ferroelectric orthorhombic HfO₂, Ti at the Hf position (Ti_Hf), charge -2, spin 1, about C1 symmetry, nucleus: O with 3 Hf at 2.03 to 2.14 Å, 3.55 Å from the atom with the most spin by hybrid DFT (HSE06) (remark: the electron may be partly the host's own) -> integrated p spin density inside the atomic PAW sphere 0.004 electrons
theta-Al₂O₃ (C2/m), N at the O position adjacent to the Al vacancy (N_O–V_Al), charge +1, spin 1/2, on the Al site with 4 O at a mean 1.77 Å and the O site with 3 Al at a mean 1.83 Å, about C1 symmetry, nucleus: O with 3 Al at 1.76 to 1.89 Å, 2.48 Å from the atom with the most spin by hybrid DFT (HSE06) -> integrated p spin density inside the atomic PAW sphere 0.007 electrons
2H-AlN, Mg at the Al position adjacent to H at an interstitial site (Mg_Al–Hᵢ), charge +1, spin 1/2, about Cs symmetry, nucleus: N with 3 Al at 1.85 to 1.88 Å and 1 Mg at 1.98 Å, 3.29 Å from the atom with the most spin, mean of 2 alike by hybrid DFT (HSE06) -> integrated p spin density inside the atomic PAW sphere 0.043 electrons